1. Ca2RhF8 [C2/m], (001) surface, 4.2 Å film: r2SCAN meta-GGA total magnetic moment per atom 0.09 μB per atom
2. Hf3Zr3Ti2N8 [#8], neutral Zr-on-Ti antisite (site 2 of 2), supercell of 48 atoms: HSE06 hybrid DFT DOS within ~0.4 eV of E_F 0.295 states/eV per atom
3. MnBiS2Br (100) surface [#12], slab thickness = 12.5 Å: PET-OMat-S (machine-learned potential) (remark: not the ground state) specific surface energy 0.30 J/m^2
4. SrLaFeSnO6 [#7], Mn incorporated on the Fe sublattice, site fraction 1/4: DFT (PBEsol) (remark: not the ground state) cell spin magnetic moment 17 μ_B, maximum spin magnetic moment on a single atom 3.724 μ_B
5. RuRh4 [#166]: r2SCAN+SOC atomic volume 13.7 Å³/atom
6. Pb2CdSe2Te [Immm], (010) surface, 6.1 Å film: HSE06 hybrid DFT (remark: doubtful: this k-mesh is coarse for a metal) ionization potential 4.79 eV
7. Zr6VSb2 [#189]: MACE-MPA-0 (machine-learned potential) C44 67.76 GPa, ν (Hill average) 0.294, longitudinal acoustic velocity (polycrystalline average) 4.889 km/s, shear sound speed (polycrystalline) 2.643 km/s, Debye temperature from elastic wave velocities 314.5 K
8. Mg2Pd (101) surface [#140], slab thickness = 6.3 Å: MS-PBEl WF 3.78 eV